{"compound": "clean amorphous InGaZnO4 surface", "system": "surface In atom (bonded to 3 O, and to C of the adsorbate; 0.5 Å below the adsorbate-free surface's top heavy atom) beside reacted ZnEt2 (split into C2H5Zn (on O) and C2H5 (on In)), θ = 0.86 nm⁻²", "method": "r2SCAN on r2SCAN+rVV10 geometries", "remark": "one small patch, and a learned potential made the glass; other products may be lower", "Bader charge of In (ground state) [e]": 1.61, "Bader charge of In (with the core hole, counting its charge) [e]": 2.01}